compound; space group; case; functional; calculated VBM–CBM gap [eV]; observed
VPdAu; I4mm; -; HSE06; 0.00; -
(101̄0) Pd₃In surface; P6₃/mmc; 9.8 Å film; r²SCAN; 0.00; -
Hf₄Ni₇PdSn₄; P4̄3m; -; rev-vdW-DF2; 0.00; -
(010) Y₆AsSe₅ surface; C2/m; 6.0 Å film; HSE06; 0.00; -
Fe₇Si; I4/mmm; -; HISS; 0.00; -
(110) MgIr₄ surface; I4/m; 4.3 Å film; HSE06; 0.00; -
In₂HfSiO₇; Cm; -; LDA; 2.70; -
(101) CaNi₂Cu₄ surface; I4/mmm; 3.8 Å film; HSE06; 0.00; -
Lu₂CAt₂; P3̄m1; 2D sheet, 3 layers; HSE06+D3; 0.70; -
ScTiSi; -; thin film exposing the (001) face, about 7 Å thick (on the ordered crystal's own axes), with Zr for the outermost Sc; HSE06; 0.00; -
Rb5CuSb2; R-3m; -; HSE06; 1.25; -
K2SCl4Br2; I4/m; (101) surface, 11.3 Å film; MS1; 2.26; -
RbNaPb₂SbAs; Cm; -; r2SCAN-L; 0.41; -
(100) Ir₂Sn₃ surface; C2/c; 9.9 Å film; BLYP; 0.00; -
PbCdSn2Te4; Pmmm; -; WC; 0.00; -
(010) Co₂Hf₃Ge₄ surface; C2/m; 6.0 Å film; r²SCAN; 0.00; -
(101̄0) BaMgAu₂ surface; R3̄m; 8.1 Å film; r²SCAN; 0.00; -
Ti₂NbMo₃; Amm2; -; PBEsol; 0.00; -
(100) Cd₂HgSSe₂ surface; I4̄m2; 6.4 Å film; HSE06; 1.97; -
(101̄0) TaIrRh surface; P6₃/mmc; 11.4 Å film; r²SCAN; 0.00; -
(101̄0) PtNi₅ surface; P3̄m1; 8.9 Å film; HSE06; 0.00; -
Ta₂O₅; Pbam; -; AM05; 3.03; Ta2O5 (phase not stated): band gap = 4.2 eV (300 K)
TaPt5; Cmmm; (010) surface, 17.7 Å film; HSE06; 0.00; -
YPd₂Sb; P6₃/mmc; -; HSE06; 0.00; -
Ba₃CaTe₂Se₂; Cmmm; -; TASK; 3.00; -
Pd₃Sn; R3̄m; -; SCAN+rVV10; 0.00; -
(100) MnFe₂B surface; I4̄; 8.3 Å film; HSE06; 0.00; -
(101) Fe₄Rh₅Cu surface; P4/mmm; 5.8 Å film; r²SCAN; 0.00; -
(010) MgCdS₂ surface; Pmc2₁; 14.1 Å film; r²SCAN; 2.75; -
Co7Ga3; C2/m; -; r²SCAN; 0.00; -
CdSbO2Cl; P21/m; (010) surface, 6.0 Å film; r²SCAN; 2.96; -
(101) ScW surface; P4/nmm; 11.8 Å film; PBEsol; 0.00; -